Calculations on perovskite-type Rh3CeB(110) surface (terminated by 2 Rh over CeRhB) with r2SCAN yield a work function of 3.93 eV. Calculations on Ba5As3(0001) surface (P63/mcm, #193) (terminated by a half-occupied layer of Ba over Ba3As3) with r²SCAN+rVV10 yield a work function of 1.58 eV. With r2SCAN, we obtain for Ti2Bi2Sr2OF2(101) surface (I4/mmm, #139) (terminated by Sr over F, Bi, Ti, Bi, F, Sr and TiO) a work function of 2.78 eV. With r2SCAN, we obtain for Pd6CrSc(100) surface (P4/mmm, #123) (terminated by ScCrPd2 over 4 Pd) a work function of 4.27 eV. Calculations on the (001) surface of Ta2NiP (P21/m) (ending in Ta over P) with r2SCAN yield a work function of 3.19 eV. Calculations on antiperovskite InLa3O(100) surface (terminated by La2O over LaIn) with r²SCAN+rVV10 yield a work function of 2.76 eV. With r2SCAN, we obtain for Mn5GeB2(110) surface (I4/mcm, #140) (terminated by 2 Mn over Mn2Ge2) a work function of 4.35 eV. With r2SCAN, we obtain for Zn10LaSr(001) surface (Pmmm, #47) (terminated by Zn over 2 Zn) a work function of 4.11 eV. With r2SCAN, we obtain for Cu3Si(010) surface (Pmmn, #59) (terminated by CuSi over 2 Cu) a work function of 4.50 eV. Calculations on the (100) surface of CaAu5 (F-43m) (ending in half a plane of Au over 2 Au) with r2SCAN yield a work function of 4.72 eV. Calculations on the (011) surface of In3SbTe2 (Immm) (ending in Te over In and Sb) with r²SCAN+rVV10 yield a work function of 4.86 eV. With r²SCAN+rVV10, we obtain for SnY4Te3(100) surface (I4/mmm, #139) (terminated by SnY4Te3 over SnY4Te3) a work function of 3.19 eV. Calculations on Cu4Sc3Si4(001) surface (Immm, #71) (terminated by Sc over 2 Cu) with r2SCAN yield a work function of 3.01 eV. Calculations on the (001) surface of Sc3Mg2 (P4/mmm) (ending in Mg over Sc and Sc) with r2SCAN yield a work function of 3.49 eV. Calculations on Pt2Eu(110) surface (Fd-3m, #227) (terminated by a half-occupied layer of Pt over EuPt) with r2SCAN yield a work function of 3.85 eV. With r2SCAN, we obtain for the (110) surface of CaCu3Ru4O12 (Im-3) (ending in 2 O over O) a work function of 4.94 eV. With r2SCAN, we obtain for Ni2ZnO4(101) surface (I41/a, #88) (terminated by a half-occupied layer of Ni over Zn) a work function of 4.29 eV. Calculations on La5B2N6(001) surface (C2/m, #12) (terminated by a half-occupied layer of La over N) with r2SCAN yield a work function of 1.27 eV. Calculations on delafossite NiAgO2(10-11) surface (R-3m, #166) (terminated by a half-occupied layer of O over Ni) with r2SCAN yield a work function of 5.41 eV. With r2SCAN, we obtain for Ni3Fe(10-10) surface (P63/mmc, #194) (terminated by FeNi over 2 Ni) a work function of 4.58 eV. Calculations on In3AgSb2Te2(100) surface (P-4m2, #115) (terminated by In2SbTe over AgInSbTe) with r²SCAN+rVV10 yield a work function of 3.94 eV. With r2SCAN, we obtain for the (10-11) surface of 4H-Ge (P63/mmc) (ending in Ge over Ge and Ge) a work function of 4.74 eV. Experiment gives Ge (diamond, Fd-3m) a work function of 5 eV. Calculations on RhSr2(100) surface (Fm-3m, #225) (terminated by a half-occupied layer of Rh over 2 Sr) with r2SCAN yield a work function of 3.31 eV. Calculations on Cr4ZnCuSe8(100) surface (F-43m, #216) (terminated by 2 Se over Cr2Se2) with r2SCAN yield a work function of 5.75 eV. Calculations on Rh2LaGe2(001) surface (I4/mmm, #139) (terminated by La over Ge) with r2SCAN yield a work function of 2.41 eV. Calculations on the (110) surface of Ti6Ni7Al16 (Fm-3m) (ending in Ti2Ni3Al8 over Ti2Al2) with r2SCAN yield a work function of 4.43 eV. With r2SCAN, we obtain for the (0001) surface of TiFe6Ge6 (P6/mmm) (ending in half a plane of Ge over Ge) a work function of 5.09 eV. With r2SCAN, we obtain for the (111) surface of beta-brass (CuZn) (Pm-3m) (ending in Zn over Cu) a work function of 4.28 eV. Calculations on the (331) surface of CuFeCr4S8 (F-43m) (ending in Cr (out of 3 Cr) over half a plane of S, Cu, half a plane of S and 2 S) with r2SCAN yield a work function of 4.57 eV. With r2SCAN, we obtain for GaTi2C MAX phase(0001) surface (P63/mmc, #194) (terminated by Ti over C) a work function of 4.74 eV. Calculations on RhNiLa2Ge4(001) surface (Amm2, #38) (terminated by a half-occupied layer of Ge over Ge and La) with r2SCAN yield a work function of 5.07 eV. With r2SCAN, we obtain for the (0001) surface of Y10Ga3Sb3 (P-62m) (ending in 2 Y over Y3Ga3) a work function of 2.61 eV.